We ran PBE0-D3(BJ)/SMD//B3LYP-D4 on the aqueous cleavage of the P-O bond of PO(OH)2-OPO(OH)2 (a cluster model of phosphosilicate glass) by HF with H3O⁺ (3 further explicit waters, etchant at 1 mol/L, its parts already together, associative path) (remark: this method missed its lab check; in ωB97M-V/SMD it lies below a neighboring minimum, so is no barrier from that side) and found that its Gibbs energy of the second transition state relative to the separated reactants (H transfer, 25 °C) is 37.0 kJ/mol.
We ran rev-vdW-DF2//r2SCAN+rVV10 on GaN(0001) with NH₂ on three of every four top Ga atoms and NH₃ on the fourth, with adsorbed O₃ (coverage 0.95 per nm², reacted: split into O (on N) and O2 (unbound), 1 O-O bond opened) (remark: not checked against measurements; the slab has an unscreened polarization field; other products may be lower) and found that its reactive adsorption energy from the gas (negative if exothermic) is -1.59 eV.
We ran LAK on r2SCAN geometries on the nearest metal to an H on metal at interstitial H (charge -1) in amorphous In-Ga-Zn oxide (In:Ga:Zn = 3:1:2) (remark: such values missed their lab check, which had only other elements; a learned potential made the glass; some sites include a lasting rearrangement of the glass; most sites probably have a lower form) and found that its size of the quadrupole coupling C_Q of ¹¹⁵In (mean over 8 sites where that is In) is 354 MHz, its size of the quadrupole coupling C_Q of ¹¹⁵In (lowest of 8 sites where that is In) is 204 MHz, its size of the quadrupole coupling C_Q of ¹¹⁵In (highest of 8 sites where that is In) is 571 MHz, its scatter (1σ) of the size of the quadrupole coupling C_Q of ¹¹⁵In (over 8 sites where that is In) is 127 MHz, its size of the quadrupole coupling C_Q of ¹¹⁵In (mean over the 3 sites where it's bonded to 4 O and 1 H) is 343 MHz and its size of the quadrupole coupling C_Q of ¹¹⁵In (mean over the 5 sites where it's bonded to 5 O and 1 H) is 360 MHz.
We ran ωB97M-V without VV10//ωB97X-D3(BJ) on gaseous SnF4(NCMe) (name: (acetonitrile)tetrafluorotin) (remark: not checked against measurements) and found that its mean static electronic polarizability is 9.46 Å³.
When a surface O atom (bonded to 2 H and Zr; donating an H bond to N; 0.7 Å above the adsorbate-free surface's top heavy atom) beside reacted benzotriazole (split into C6H4N3 (on Zr) and H (on O)) on hydroxyl-covered monoclinic ZrO₂(-111) with a bridging OH density of 4.5 × 10¹⁴ cm⁻² (coverage 0.75 per nm²) is calculated with r2SCAN on r2SCAN+rVV10 geometries (remark: other products may be lower), the Bader charge of O (ground state) is -1.34 e and the Bader charge of O (with the core hole, counting its charge) is -0.87 e.
When the exchange reaction MoBr₄(g) + SiH₂Cl₂(g) → MoBr₃Cl(g) + SiH₂BrCl(g) is calculated with ωB97X-D3(BJ), the reaction entropy at 298 K and 1 bar is 21.0 J/(mol K) and the zero-point contribution to the reaction enthalpy is -0.2 kJ/mol.
We ran PBEsol on one Co adatom on strained Ru(0001) (εxx = εyy = +1.5%) (remark: the same calculation in r2SCAN+rVV10 missed its lab check on metal adatoms) and found that its adsorption energy from the free atom (negative if bound) is -4.881 eV.
When Ge(OEt)4 adsorbed on bare Cu(111) (coverage 0.67 per nm², intact) is calculated with r2SCAN+rVV10 (remark: at best metastable, as a reacted form is lower in r2SCAN+rVV10), the deformation energy of the surface is 0.07 eV, the deformation energy of the adsorbate is 0.22 eV, the interaction energy of the deformed adsorbate and surface is -1.74 eV and the nonlocal dispersion term of the adsorption energy is -0.91 eV.
When the electron-induced dipolar dissociation of gaseous NbCl₂ into Cl⁻ and NbCl⁺ is calculated with PBE0-D3(BJ)//ωB97X-D3(BJ) (remark: not checked against measurements), the thermochemical threshold energy at 0 K is 8.69 eV.
We ran rev-vdW-DF2 on the reaction of adsorbed AlF with adsorbed H to form adsorbed Al and adsorbed HF on Mo(110) (remark: this method missed its lab check) and found that its activation barrier from the separately adsorbed reactants is 2.41 eV.
We ran HSE06 on r2SCAN geometries on a Ga atom (bonded to 4 O; 2.57 Å from the defect) at interstitial H (charge +1; as a hydroxyl; nearest metals Ga at 2.3 Å, Ga at 2.5 Å, Ga at 2.6 Å, In at 2.7 Å and In at 3.5 Å) in amorphous oxide with a metal composition of In:Ga:Zn = 2:2:1 (remark: such values missed their lab check; a learned potential made the glass; includes a lasting rearrangement of the glass) and found that its quadrupole coupling C_Q of ⁷¹Ga is 18.6 MHz.
When an In atom (bonded to 5 O; 3.23 Å from the defect) at interstitial H (charge -1; as a hydroxyl; nearest metals Ga at 2.4 Å, Ga at 2.4 Å, Ga at 2.6 Å, In at 2.9 Å and In at 3.1 Å) in amorphous In-Ga mixed oxide with a molar In-to-Ga ratio of 1:1 is calculated with r²SCAN (remark: not checked against measurements; a learned potential made the glass; it may ionize in a larger cell; metals trap two of the electrons, and in HSE06 such forms are almost never as stable as charge +1; includes a lasting rearrangement of the glass; without the cell's charged background, about 0.2 eV higher per unit of positive charge; with the core hole its sign may differ), the initial-state In 1s binding-energy shift (relative to its element's mean in the defect-free film) is 0.45 eV and the initial-state In 1s binding-energy shift (relative to the same atom without the defect) is -0.19 eV.
We ran HSE06 ΔSCF on r2SCAN+rVV10 geometries on a surface Cl atom (bonded to Si; level with the surface's top heavy atom; one of 4 alike) of α-cristobalite-type SiO₂(101) with a surface chlorine concentration of 4.9 × 10¹⁸ atoms m⁻² (remark: its lab check passed, but had no case like this) and found that its core-level Cl 2p3/2 binding energy (from the vacuum level, calibrated to one measured line) is 205.95 eV.
We ran r2SCAN molecular dynamics on one impact of a neutral 4 eV Xe atom on pristine Pt(111) (incident at 45° from the normal, on a line that passes 1.34 Å from Pt at the top and 1.03 Å from Pt at the top, slab at 0 K) (remark: not checked against measurements; one trajectory, not a mean) and found that its number of the slab's bonds left broken is 0.00.
We ran a mean-field microkinetic model on RPBE//rev-vdW-DF2 (worse than guessing on published processes) on the thermal ALD process for IrAl with Ir(CH₂CHCH₂)₃ as the first precursor and AlH(CH₃)₂ as the second reactant on Al- and Ir-co-terminated IrAl(110) (doses: 10 Pa for 2 s then 100 Pa for 10 s, with 5 s purges) (remark: this model missed its lab check; the model has no sink for the precursor's carbon, so any that stays limits growth; the cycles deposit an excess of the co-reactant's metal, with solid C favoured; the co-reactant alone keeps depositing its own metal) and found that its net Al growth per cycle (400 °C) is 1.2 atoms/nm² and its net Ir growth per cycle (400 °C) is 0.00 atoms/nm².
We ran r2SCAN+rVV10 on beryllium-substituted zincblende AlN with a cation-site dopant fraction of 6.25% balanced by vacancies at 2.08% of the nitrogen positions (stress-free, one quasi-random Al45Be3N47 cell) and found that its mean Bader charge of Al is 2.49 e, its mean Bader charge of Be is 1.72 e and its mean Bader charge of N is -2.49 e.